Q: What does RPBE//r²SCAN+rVV10 give for the etch step HBr(g) → Br (on 1 Al) + H (on 1 O), with the surface's O-Al and O-Al parted (HBr splitting its H-Br bond, starting over Al and O) on amorphous Al2O3 surface with 7.2 fluorine atoms per square nanometer (1.11 nm² slab model) (remark: not checked against measurements; one patch of a glass that a learned potential made; other bonds change too; the surface is metastable, as it has a lower form)?
A: The energy of the same dissociation (from the separated reactants to its lowest product found, which may be bonded otherwise than in the equation) is -0.43 eV.

Q: What does CCSD(T)//ωB97X-D3(BJ) give for the gas-phase dissociative ionization e⁻ + CuH(vtms) → CuH⁺ + SiMe3(vinyl) + 2 e⁻ (vtms: vinyltrimethylsilane) (remark: not checked against measurements)?
A: The thermochemical threshold energy at 0 K is 10.89 eV.

Q: What does PBEsol ΔSCF on r²SCAN+rVV10 geometries give for a C atom (bonded to 2 C and Co, and to Cu of the surface) of intact adsorbed dicobalt hexacarbonyl tert-butylacetylene on Cu(111) (clean surface) (surface coverage 0.67 nm⁻²) (remark: not checked against measurements; partly dissociated, with a bond stretched by over 18%)?
A: The core-level C 1s binding-energy shift (relative to C bonded to 2 C and 2 Co in gaseous CCTBA, after adding the adsorbate-free surface's work function) is -2.10 eV.

Task: estimate the hybrid DFT (HSE06) result for the cobalt–zinc complex (Co_i–Zn_Si) in diamond cubic Si (most stable geometry for each charge state) (remark: the spin is unsure).
Answer: change in formation energy at a hydrostatic volume change of -1.5% (charge 0) 52 meV, change in formation energy at a hydrostatic volume change of +1.5% (charge 0) -52 meV, change in formation energy at -2% biaxial strain in the (001) plane in the most favourable orientation (charge 0) -10 meV, change in formation energy at +2% biaxial strain in the (001) plane in the most favourable orientation (charge 0) -167 meV, change in formation energy at -1% strain under uniaxial stress along [110] in the most favourable orientation (charge 0) -44 meV and change in formation energy at +1% strain under uniaxial stress along [110] in the most favourable orientation (charge 0) -49 meV

Task: estimate the DFT (r2SCAN) result for missing O atom near the interface of amorphous Al2O3 with amorphous InGaZnO4 (0.4 Å deep in a-Al2O3, measured from interface 2) (remark: one site in one model; a metastable level in HSE06; includes a wider rearrangement of the stack; the same calculation in HSE06 missed its lab check).
Answer: transition level above valence band of amorphous InGaZnO4 (+1/0) 1.49 eV

Q: What does DD-r²SCAN give for an interstitial iron atom (Fe_i) in zincblende GaAs [F-43m] (net magnetization 4 μB (q = +2), 3 μB (q = +1), metastable geometry for q = +2) (remark: one charge would lose its carrier to a band; such values missed their lab check)?
A: The emission width at 0 K (electron capture at charge +2) is 0.11 eV.

Task: estimate the hybrid DFT (HSE06) result for Al on Hf's site next to Al on Hf's site in monoclinic HfO2 [P21/c] (charge -1, spin 1/2, about C1 symmetry, nucleus: Al with 6 O at 1.87 to 2.03 Å, part of the defect, 1.92 Å from the atom with the most spin) (remark: this charge is never the stable one).
Answer: quadrupole coupling eQVzz/h of ²⁷Al 3.56 MHz, field-gradient asymmetry η 0.26, net spin on the atom (in its Voronoi cell) -0.007 electrons, net s spin on the atom (in its PAW sphere) -0.002 electrons, net p spin on the atom (in its PAW sphere) -0.004 electrons and net d spin on the atom (in its PAW sphere) -0.001 electrons

Task: estimate the r²SCAN+rVV10//rev-vdW-DF2 result for solid Os(CO)4Cl2 (molecular crystal, space group C2/c, 2 formula units per primitive cell) (remark: the same calculation in rev-vdW-DF2 missed its lab check on differences between like compounds).
Answer: static sublimation energy (no vibrations) 103.7 kJ/mol and sublimation enthalpy at 298 K 98.4 kJ/mol